Task: estimate the optB86b-vdW on r2SCAN geometries result for K on Hf's site in HfB2 in P6/mmm (remark: not checked against measurements; may not be converged with the cell's size).
Answer: dissolution energy of K with elemental bulk K and Hf as reference states 6.90 eV

Task: estimate the PBEsol on rescaled r2SCAN geometries result for S bound to the Si vacancy in trinickel silicide in #221 (Si vacancy creation plus S insertion beside 12 Ni, chemical potentials set by S₂ gas and pure silicon) (remark: not checked against measurements).
Answer: energy of solution ΔE_sol (ZPE not included) 1.57 eV and ZPE-corrected solution energy (ZPE from r2SCAN) 1.57 eV

Task: estimate the DD-PBE0 on r2SCAN geometries result for an excess Ir atom in non-crystalline ZrO₂ (charge 0 e, most stable site in each amorphous cell, cell-averaged) (remark: not checked against measurements; a learned potential made the glass).
Answer: solution energy relative to a free Ir atom -3.16 eV

Task: estimate the PBEsol on r2SCAN geometries result for bismuth at the titanium position in Ti₂AlC in #194 (remark: not checked against measurements).
Answer: dissolution energy of Bi with elemental bulk Bi and Ti as reference states 4.78 eV

Q: What does RPBE on r2SCAN geometries give for manganese at the aluminum position in purple plague in #225 (remark: not checked against measurements)?
A: The dissolution energy of Mn with elemental bulk Mn and Al as reference states is 0.84 eV.

Q: What does PBEsol on r2SCAN geometries give for interstitial Nb in Pd2Si in P-62m (remark: not checked against measurements; a lower, disordered structure isn't counted)?
A: The heat of solution of Nb from bulk niobium is 1.51 eV.

Q: What does RPBE on r2SCAN geometries give for a scandium substitutional in molybdenum in #229 (remark: not checked against measurements)?
A: The heat of solution of Sc from bulk scandium is -0.04 eV.

Task: estimate the rev-vdW-DF2 on r2SCAN+rVV10 geometries result for one Ar atom in amorphous Ta3N5 (at one cell's lowest site, centred 2.61 Å from the nearest atom of the undisturbed glass, closest contact Ar to N 2.70 Å) (remark: not checked against measurements; a learned potential made the glass; bonds of the glass change).
Answer: energy of solution from the gas phase (negative if energetically favourable) 1.11 eV